Computed values

r2SCAN gives a Ga atom (bonded to 4 O at 1.83 to 1.88 Å) (the higher in coupling of 2 such) in glassy Ga2O3 (pristine, quenched model 6) (remark: such values missed their lab check; a learned potential made the glass) a NQCC C_Q for Ga-71 of 10.4 MHz and a ηQ of 0.50.
r2SCAN gives a Ga atom (bonded to 4 O; 3.77 Å from the defect) at an O vacancy holding one H (charge -1; as H on metal; the missing O was bonded to 3 Ga; nearest metals Ga at 1.8 Å, Ga at 1.8 Å, Ga at 2.0 Å, Ga at 3.3 Å and Ga at 3.6 Å) in amorphous ternary oxide containing indium and gallium in a mole ratio of 1 to 5 (remark: such values missed their lab check; a learned potential made the glass; metals trap two of the electrons, and in HSE06 such forms are almost never as stable as charge +1) a NQCC C_Q for Ga-71 of 21.9 MHz and a ηQ of 0.46.
HSE06 on r²SCAN geometries gives a Ga atom (bonded to 5 O at 1.85 to 2.22 Å) in amorphous Ga-Zn oxide (Ga:Zn = 5:1) (defect-free, quenched sample 5) (remark: such values missed their lab check; a learned potential made the glass) a NQCC C_Q for Ga-71 of 23.0 MHz.
r2SCAN gives a Ga atom (bonded to 4 O; 3.13 Å from the defect) at an O vacancy holding one H (charge +1; as H on metal; the missing O was bonded to 3 Ga; nearest metals Ga at 1.6 Å, Ga at 2.8 Å, Ga at 2.9 Å, In at 3.1 Å and Ga at 3.5 Å) in amorphous ternary oxide containing indium and gallium in a mole ratio of 1 to 2 (remark: such values missed their lab check; a learned potential made the glass; the sign means little, as η is near 1) a NQCC C_Q for Ga-71 of 17.4 MHz and a ηQ of 1.